Computed values

| Crystal | Space group | System | Functional | Remark | Result |
|---|---|---|---|---|---|
| KCd4P3 | R-3m, no. 166 | point defect Ga_Cd (3-fold site), 1 out of 16 | r2SCAN+D4 | doubtful | substitutional energy 0.50 eV |
| Pt2CuAl3 | P-4m2, no. 115 | - | optPBE-vdW | - | electronic density of states near the Fermi level (within about 0.4 eV) 0.386 states/eV per atom |
| La4AlIn3Se8 | Cm | - | PET-OMat-S (machine-learned potential) | - | V/N 26.6 Å^3/atom |
| TiNb8 | I4/mmm, no. 139 | point defect Mo_Nb (next to 6 Nb and 2 Ti), 1 out of 24 | PBEsol | - | electronic density of states near the Fermi level (within about 0.4 eV) 1.412 states/eV per atom |
| Sr2Ni2As2N | C2/m | Sn substituting for As, 1 in 8 | mBEEF | - | electronic density of states near the Fermi level (within about 0.4 eV) 0.552 states/eV per atom |
| Ga8SeS7 | Cm, no. 8 | - | rev-vdW-DF2 | - | hole effective mass (harmonic mean over directions) 0.371 m0; enthalpy of mixing ΔH_mix from the P63/mmc end members GaSe and GaS 3.663 meV/atom |
| Sr4GeTeI2 | P2/m, no. 10 | neutral point defect Ge_I (site 1 of 2), calculated in a cell of 32 atoms | TPSSh | doubtful: the moment doesn't fit the electron count, so bands are partly filled on this k-mesh | computed widest band gap in the vicinity of the Fermi level 0.315 eV; computed E_gap (HOMO-LUMO) 0.000 eV; cell spin magnetic moment 2 μB; highest spin magnetic moment among all atomic sites 0.340 μB |
| (11-20)-oriented Sc2PBi surface | P63/mmc, no. 194 | t_film = 9.4 Å | HSE06 | - | electronic density of states near the Fermi level (within about 0.2 eV) 0.333 states/eV per atom |
| Nb3WS8 | Cm, no. 8 | neutral point defect V_S (site 7 of 8), calculated in a cell of 36 atoms | rVV10 | - | electronic density of states near the Fermi level (within about 0.4 eV) 0.528 states/eV per atom |
| Mg3Cd2Zn3O8 | P3m1, no. 156 | neutral point defect Zn_Mg (site 3 of 3), vs. pure elements, 48 atoms/cell | MACE-MPA-0 (machine-learned potential) | - | defect formation energy 2.34 eV |
| (100)-oriented Y2Cu2O5 surface | C2/m, no. 12 | t_film = 5.7 Å | PBEsol | - | work function Φ 5.07 eV |
| MgPt2In | I4/mmm, no. 139 | - | PBEsol | without LO-TO splitting | highest Γ-point phonon frequency 288 cm⁻¹ |